First-principles data

Our DFT code (r²SCAN) run on GeO2, doped with 10^18 cm⁻³ Al, grown at 1100 °C with anion share 0.3 finished: Fermi level EF at T = 300 K = 0.119 eV, log10 of the number of compensating elementary charges per cm³ = 16.36, base-10 logarithm of the equilibrium solubility in cm⁻³ = 19.04, chemical-potential supersaturation = -0.505 eV
Our DFT code (r²SCAN) run on ZnO, doped with 10^15 cm⁻³ Li, grown at 800 °C with anion share 1 finished: Fermi level EF at T = 300 K = 0.294 eV, acceptor level EA = 0.234 eV, base-10 logarithm of the equilibrium solubility in cm⁻³ = 20.65, chemical-potential supersaturation = -1.77 eV
Our DFT code (r²SCAN) run on GaN–AlN alloy (29% AlN) doped with Mg to 10^16.5 cm⁻³, grown at 900 °C, anion share 1 and a hydrogen partial pressure of 10^0 bar, with a post-growth anneal at 900 °C (remark: hydrogen from H2 or its compound with the anion, whichever gives it the lower chemical potential) finished: Fermi level EF at T = 300 K = 0.239 eV
VASP (PBEsol) run on GeO2–SnO2 alloy (5% SnO2) doped with Al to 10^16 cm⁻³, grown at 800 °C, anion share 1 and a hydrogen partial pressure of 10^0 bar, with a post-growth anneal at 800 °C (remark: hydrogen from H2 or its compound with the anion, whichever gives it the lower chemical potential) finished: Fermi level EF at T = 300 K = 0.217 eV, acceptor level EA = 0.114 eV, base-10 logarithm of the equilibrium solubility in cm⁻³ = 20.53, chemical-potential supersaturation = -1.62 eV
Our DFT code (r²SCAN) run on 1050 °C-grown cubic GaN (anion share 0) Mg-doped to 10^18 cm⁻³ finished: Fermi level EF at T = 300 K = 0.140 eV, acceptor level EA = 0.127 eV
Our DFT code (r²SCAN) run on (Mg, In)-codoped GaN (10^15.7 and 10^19 cm⁻³, respectively) grown at 1100 °C with anion share 1 under a hydrogen partial pressure of 10^0 bar and post-annealed at 850 °C (remark: hydrogen from H2 or its compound with the anion, whichever gives it the lower chemical potential) finished: Fermi level EF at T = 300 K = 0.263 eV, acceptor level EA = 0.218 eV
VASP (PBEsol) run on SnO2 grown in a hydrogen ambient (10^−0.3 bar, 800 °C, anion share 1) with Ga at a doping level of 10^15 cm⁻³ and given a post-growth anneal at 430 °C (remark: hydrogen from H2 or its compound with the anion, whichever gives it the lower chemical potential) finished: Fermi level EF at T = 300 K = 0.277 eV, acceptor level EA = 0.147 eV, base-10 logarithm of the equilibrium solubility in cm⁻³ = 19.31, chemical-potential supersaturation = -1.02 eV
Our DFT code (r²SCAN) run on GaN–AlN alloy (2% AlN) doped with Mg to 10^15.2 cm⁻³, grown at 1250 °C, anion share 1 and a hydrogen partial pressure of 10^0 bar, with a post-growth anneal at 1250 °C (remark: hydrogen from H2 or its compound with the anion, whichever gives it the lower chemical potential) finished: Fermi level EF at T = 300 K = 0.287 eV, acceptor level EA = 0.219 eV
Our DFT code (r²SCAN) run on zinc-doped GaN containing 35 mol% AlN, with a dopant concentration of 10^18 cm⁻³, grown at 1050 °C and anion share 0.98 finished: Fermi level EF at T = 300 K = 0.235 eV
Our DFT code (r²SCAN) run on GaN (cubic) with C doping of 10^18 per cm³ for T_growth = 1050 °C and anion share = 0 finished: Fermi level EF at T = 300 K = 0.380 eV, acceptor level EA = 0.446 eV